When the (100) surface plane of AgCd2GaO4 (space group I-42m) (film 5.1 angstroms in thickness) is calculated with HSE06 hybrid DFT (remark: doubtful: it includes the strain energy of another functional's geometry), the surface formation energy is 1.12 J/m2. When the (0001) surface plane of NbW2 (space group P-3m1) (film 11.0 angstroms in thickness) is calculated with HSE06 hybrid DFT (remark: doubtful: it includes the strain energy of another functional's geometry), the surface formation energy is 3.37 J/m2.